## Ge vacancy near the interface of HfO2/SiO2 on Si0.75Ge0.25(001) pseudomorphically strained to Si, 4.5 Å into the Si0.75Ge0.25 from interface 4, the lower (001) face of Si0.75Ge0.25 against SiO2, at a site bonded to 1 Ge + 3 Si
HSE06 hybrid DFT results
remark: one site in one model; a nearby site is lower; a lower state of another sort isn't counted; not converged with the cell's size; this method missed its lab check
vertical level above valence band of Si0.75Ge0.25 (charge +1 to 0): 0.30 eV
relaxation energy after the vertical transition (charge +1 to 0): 0.18 eV
mass-weighted displacement ΔQ between the charge states (+1/0): 7.6 amu^½ Å